Simulation summary

AlCu [P-6m2]
functional: PBEsol+D3(BJ)-ATM
frequency of the lowest Γ-point optical mode (negative values denote imaginary frequencies): 186.4 cm⁻¹